MgZr₃N (Pmmm, No. 47), neutral vacancy on the nitrogen sublattice, 30-site supercell by HSE06 hybrid DFT => D(E) averaged from about 0.4 eV below to about 0.4 eV above E_F 0.505 states/eV per atom
Pt5S5Se3Te2 (P3m1) by r2SCAN meta-GGA => D(E) averaged from about 0.4 eV below to about 0.4 eV above E_F 0.248 states/eV per atom
Mg₄Ag₃Ga (P4/mmm, No. 123), indium replacing magnesium (8-fold site), 1 of 16 replaced by r2SCAN meta-GGA (remark: doubtful) => D(E) averaged from about 0.4 eV below to about 0.4 eV above E_F 0.309 states/eV per atom
Sc₃TaNb₂C₆ (C2/m, No. 12) by r2SCAN+SOC => D(E) averaged from about 0.4 eV below to about 0.4 eV above E_F 0.144 states/eV per atom
CaMg5Sc4 (P4/mmm), Lu substituting for Sc (next to 8 Mg and 6 Sc), 1 in 16 by HSE12s => D(E) averaged from about 0.4 eV below to about 0.4 eV above E_F 0.766 states/eV per atom
Ta₂Nb₂MoSe₁₀ (R3m, No. 160), neutral vacancy on the selenium sublattice (site 8 of 10), 45-site supercell by r2SCAN+D3(BJ)-ATM => D(E) averaged from about 0.4 eV below to about 0.4 eV above E_F 0.531 states/eV per atom
CdSnBi₂ (I4̄2d, No. 122), neutral tin-on-cadmium antisite defect, 32-site supercell by r2SCAN meta-GGA => D(E) averaged from about 0.4 eV below to about 0.4 eV above E_F 0.208 states/eV per atom
Mo₄ReS₈Se₂ (Cm, No. 8) by DFT-LDA => D(E) averaged from about 0.4 eV below to about 0.4 eV above E_F 0.467 states/eV per atom
Ti13Ni2 (P-1), Mo substituting for Ti (next to 3 Ni and 11 Ti), 3.85% Mo by r2SCAN meta-GGA => D(E) averaged from about 0.4 eV below to about 0.4 eV above E_F 1.158 states/eV per atom
Pt₃Cu₈ (C2/m, No. 12), neutral interstitial carbon, 33-site supercell by r2SCAN meta-GGA => D(E) averaged from about 0.4 eV below to about 0.4 eV above E_F 0.347 states/eV per atom
Ni₃In (Pm3̄m, No. 221) by DFT-LDA => D(E) averaged from about 0.4 eV below to about 0.4 eV above E_F 1.281 states/eV per atom, spin polarization P close to the Fermi level -13.04 %, highest spin moment of any atom 0.135 μB
Mg₇CuO₈ (P4/mmm, No. 123), neutral vacancy on the oxygen sublattice (site 1 of 4), 64-site supercell by HSE06 hybrid DFT => D(E) averaged from about 0.4 eV below to about 0.4 eV above E_F 0.050 states/eV per atom